{"formula": "A-site-ordered perovskite LaCu₃Mn₄O₁₂", "xc": "DFT-r2SCAN", "enthalpy of formation [eV/atom]": -1.91}